Computed values

GaPdLi4O6 (C2) by DFT (r2SCAN) -> magnetisation 0.11 T, spin polarisation at Fermi level -97 %